DFT results

m-hafnia, silicon-for-hafnium substitution next to a tungsten-for-hafnium substitution, charge 0, spin 1, about C1 symmetry, nucleus: Hf with 7 O at 2.07 to 2.30 Å, 3.33 Å from the atom with the most spin by DD-PBE0 on HSE06 geometries (remark: hardly checked against measurements for such a metal; the isotropic part lacks core polarization) -> isotropic hyperfine coupling constant of ¹⁷⁷Hf 13.6 MHz, ¹⁷⁷Hf dipolar HFC A_dip (A∥ = A_iso + 2A_dip) 0.46 MHz